Calculated properties

We ran r2SCAN + transition-state theory on oxygen vacancy in amorphous mixed Ga–Zn oxide, metal ratio Ga:Zn = 5:1 (174-atom sample no. 7) (remark: a learned potential made the glass; not checked against measurements) and found that its log₁₀ D_q (cm² s⁻¹), q = +2, at 100 °C is -20.0, its log₁₀ D_q (cm² s⁻¹), q = +2, at 200 °C is -16.1, its log₁₀ D_q (cm² s⁻¹), q = +2, at 300 °C is -13.6 and its log₁₀ D_q (cm² s⁻¹), q = +2, at 400 °C is -11.9.